First-principles data

At the r2SCAN level, FeIr (Pm-3m, No. 221) shows a largest atomic moment of 3.35 μB, a magnetisation of 0.00 T, a size of the spin polarisation at Fermi level of 0.00 % and a lead of parallel spins over the best other order of -138 meV per magnetic atom. At the r2SCAN level, Fe5Ir4 (I4/mmm, No. 139) shows a largest atomic moment of 3.11 μB, a magnetisation of 0.00 T, a size of the spin polarisation at Fermi level of 0.00 % and a lead of parallel spins over the best other order of -34 meV per magnetic atom.